| Crystal | Space group | Case | Method | Remark | Result |
|---|---|---|---|---|---|
| diamond cubic silicon | Fd$\bar{3}$m, #227 | point defect Co$_{\mathrm{Si}}$, charge -1, spin 1, about Cs symmetry, nucleus: Si with 1 Co at 2.31 Å and 3 Si at 2.34 to 2.35 Å, 2.31 Å from the atom with the most spin | r2SCAN on HSE06 geometries | the isotropic part lacks core polarization | ²⁹Si isotropic hyperfine coupling constant -16.9 MHz; anisotropic part b of the silicon-29 hyperfine interaction (where A∥ = a + 2b) -4.77 MHz |
| fluorine-doped silicate glass (SiOF) with 7 at% F (Si$_{36}$F$_8$O$_{68}$ supercell) | - | reaction Si-F + HBr → Si-Br + HF of one molecule with one Si-F bond, at one 1.58 Å bond picked for a low transition state, with the attacked Si bonded to 1 F and 3 O, and the leaving F to 1 Si, at the transition state | r2SCAN+rVV10 | the glass is a bond-switching model | imag. freq. (rest of host fixed) 243 cm⁻¹; r(Si_attacked–F_leaving) 1.86 Å; Si···Br separation of the attacked centre and the guest molecule's Br 2.59 Å; distance of the transferred hydrogen atom from the molecule's bromine atom 1.76 Å; distance between the leaving-group fluorine and the transferring hydrogen 1.10 Å |
| gas-phase oxidative addition Ru(PhEt) + NH3 → RuH(PhEt)(NH2) | - | PhEt: ethylbenzene | transition-state theory with Eckart tunneling on PBE0-D3(BJ)//ωB97X-D3(BJ) (ωB97X-V for some structures) | the same calculation in ωB97M-V missed its lab check on rates; needs a change of spin, so may be far slower; may be far slower at low pressure | decadic logarithm of the infinite-pressure rate coefficient in cm³ s⁻¹ molecule⁻¹ for the triplet route at 100 °C -13.9; decadic logarithm of the infinite-pressure rate coefficient in cm³ s⁻¹ molecule⁻¹ for the triplet route at 200 °C -13.7; decadic logarithm of the infinite-pressure rate coefficient in cm³ s⁻¹ molecule⁻¹ for the triplet route at 300 °C -13.5; decadic logarithm of the infinite-pressure rate coefficient in cm³ s⁻¹ molecule⁻¹ for the triplet route at 400 °C -13.4 |
| amorphous SiO$_2$ with 4.1×10¹⁴ OH/cm² | - | reaction O-H* + Mo(C6H6)2 → O-Mo(C6H6)(C6H6·H)* at a full inhibitor layer of acetic acid (bound by AcOH + OH* → C2H3O2* + H2O; 3.4 per nm²), less one molecule per cell,, simulation cell cross-section 1.45 nm² | HSE06-D3(BJ)//r2SCAN+rVV10 | not checked against measurements; an unconfirmed saddle; one patch of a glass that a learned potential made; the slab has a lower form | energy barrier with respect to the adsorbed state 1.86 eV |
| the reactant complex of the gas-phase reaction Si(OCH3)3(CH2CH2CH3) + Si(OH)(CH3)(OSiH3)2 → Si(CH3)(OSiH3)2(OSi(OCH3)2(CH2CH2CH3)) + CH3OH | - | singlet; second reactant: a molecular model of a silanol beside a methyl; surface modeled: a low-k organosilicate | ωB97X-D3(BJ) | - | entropy difference ΔS vs. free reactants (298 K, 1 bar) -216.1 J/(mol K); Hirshfeld fragment charge (first reactant) 0.17 e |
| the gas-phase dissociation W(NtBu)(NMe2)⁻ → W(NtBu)⁻ + NMe2 | - | - | ωB97M-V//ωB97X-D3(BJ) | not checked against measurements; a ground state's spin is unsure | ΔE of dissociation at 0 K 3.97 eV |
| InGaZnO$_4$ in a low-density amorphous state at 5.24 g/cm³ | - | O atom (bonded to 1 Ga and 3 Zn; 3.51 Å from the defect) at interstitial H (charge +1; as a hydroxyl; nearest metals In at 2.6 Å, Zn at 2.7 Å, Zn at 2.7 Å, Zn at 2.7 Å and Ga at 3.3 Å) | LAK on r2SCAN geometries | such values missed their lab check; a learned potential made the glass | nuclear quadrupole coupling constant C_Q of ¹⁷O 1.38 MHz |
| t-ZrO$_2$ (space group P42/nmc) with 6.25% Si placed in adjacent cation planes in turn, the planes perpendicular to c of the polar phase | - | σ = 0, Zr$_{30}$Si$_2$O$_{64}$ supercell | DFT (r2SCAN) | the same calculation in r2SCAN+rVV10 missed its lab check | relative energy (polar Pca2_1 phase = 0) -57.9 meV per formula unit |
| CoSi2 | Fm-3m | off-center Ti on Co's site | r2SCAN + defect scattering theory | not checked against measurements | dρ_0/dc (c → 0) 17.7 μΩ cm per at.% |
| a-InGaZnO (In:Ga:Zn = 5:1:6) | - | Zn atom (bonded to 4 O at 1.93 to 2.02 Å), defect-free quenched configuration #1 | DFT (r2SCAN) | such values missed their lab check; a learned potential made the glass; the sign means little, as η is near 1 | ⁶⁷Zn quadrupole coupling constant (C_Q) -14.4 MHz; electric field gradient asymmetry parameter 0.93 |
| aluminum arsenide (AlAs) | F$\bar{4}$3m, #216 | Te substituting for As at the (110) antiphase boundary, after shear displacement parallel to the boundary plane, starting from the ideal structure, defect charge q = +1 | DFT (r2SCAN) | not checked against measurements; the reference site may not be converged | segregation energy at the site closest to the fault plane (negative = bound) 0.134 eV; segregation energy at the lowest-energy site near the fault (negative = bound) -0.001 eV |
| surface reaction O$_2$(ad) → 2 O(ad) on Ir(111) with coadsorbed acetylacetonate (acac) at 3.1 nm⁻² | - | 1.61 nm² cell, acac: acetylacetonate | optB88-vdW//rev-vdW-DF2 | the same calculation in rev-vdW-DF2 missed its lab check on clean surfaces' barriers; the layer has a lower arrangement that the search missed; the barrier may be far too high, as the path may not begin at the reactant's lowest pose; counts from the reactant's rearranged layer; the top may be too high, as its layer is in a higher form than the reactant's; the search may have missed a lower arrangement of the layer; the clean surface's cell may differ in width | change in apparent activation energy relative to the clean surface, both measured from the gas phase 0.29 eV |